At the transition-state theory on rev-vdW-DF2//r²SCAN+rVV10 (no better than guessing on published processes) level, the initial uptake of bis(acetylacetonato)dioxomolybdenum after the inhibitor bis(dimethylamino)dimethylsilane (100 Pa; a layer with a one-molecule gap in each cell wherever it stays) on bare Mo(110) vs. amorphous Si₃N₄ (4.3 nm⁻² NH₂, 4.3 nm⁻² NH) (10 Pa precursor partial pressure) (remark: this method missed its lab check on sticking probabilities; first steps on ideal surfaces, not a film's selectivity; one patch of a glass that a learned potential made; the slab has a lower form; this approach missed its lab check on selectivity; uptake on Mo(110) may be too high; uptake on Si3N4 may be too low) shows a log10 uptake rate on Mo(110) minus log10 uptake rate on Si₃N₄ at 150 °C of 3.0, a log10 uptake rate on Mo(110) minus log10 uptake rate on Si₃N₄ at 250 °C of 3.8 and a log10 uptake rate on Mo(110) minus log10 uptake rate on Si₃N₄ at 350 °C of 4.2.